DFT results

Compound	Symmetry	System	Functional	Remark	Result
wurtzite AlN	-	Al-site Fe (Fe_{Al}), +1 charge state with 4 unpaired e⁻	DFT-PBEsol	the force constants are rough; sensitive to a small gap between the defect's levels	k_stretch(Fe–N) for the nearest N 10.2 eV/Å²; bond-stretching force constant between iron and each of its 2nd to 4th closest nitrogen atoms 8.1 eV/Å²
aqueous [GeCl3(OH)2]⁻	-	trigonal bipyramidal, singlet	ωB97M-V/SMD//B3LYP-D4 with no outer waters	-	minimum germanium–chlorine Wiberg bond index 0.51; maximum Ge–Cl Wiberg bond index 0.78; Wiberg bond order of the Ge–hydroxide bond 0.74
pristine TiN(100)	-	reaction InMe3 → C3H8In* + H* (by C-H scission, with the H going to the surface's N; InMe3 = trimethylindium), simulation cell cross-section 1.16 nm²	rev-vdW-DF2//r2SCAN+rVV10	not checked against measurements	reaction energy with the products still adsorbed, referenced to the separated reactants 0.11 eV
gaseous PtMe⁻	-	singlet, anion of: methylplatinum	ωB97X-D3(BJ)	-	platinum–carbon distance 1.961 angstrom
2H-WSe2	P63/mmc	interstitial Ta	DD-RSH-CAM	a lower state may be missing; a charge may not be stable; a further charge may be stable; this method missed its lab check	lowest stable defect charge state -2 e
SiCl₂SiCl₃ adsorbed on silicon-terminated C54-TiSi₂(111) after deposition of 8.8 at./nm² of silicon	-	cell cross-section 1.36 nm^2	optB88-vdW//rev-vdW-DF2	the same calculation in rev-vdW-DF2 missed its lab check on clean surfaces	ΔE_f (vs. HCl(g), SiH₄(g), H₂(g)) -5.19 eV; adsorption energy penalty vs. the clean surface (positive = weaker binding) 0.16 eV
gas-phase dissociative electron attachment e⁻ + AcOtBu → (CH3)3COCO + CH3⁻	-	parent molecule: tert-butyl acetate	PBE0-D3(BJ)//ωB97X-D3(BJ)	not checked against measurements	thermochemical threshold at 0 K 3.92 eV
amorphous GaZnO_x (Ga/Zn = 2/1)	-	Ga atom (neighbours O at 1.82, 1.84 and 1.86 Å; nearest metal Ga at 2.91 Å; 1.68 Å from the defect) with the most spin in its sphere at an O vacancy (charge +1; the missing O was bonded to 2 Ga and 1 Zn; nearest metals Ga at 1.7 Å, Ga at 1.8 Å, Zn at 2.2 Å, Zn at 3.0 Å and Ga at 3.0 Å)	HSE06 on r2SCAN geometries	a learned potential made the glass; this form is never the stable one in HSE06	s-orbital spin population in the atom's PAW sphere 0.078 electrons; p-orbital spin population in the atom's PAW sphere 0.100 electrons; d component of the site-projected spin magnetisation (PAW sphere) 0.010 electrons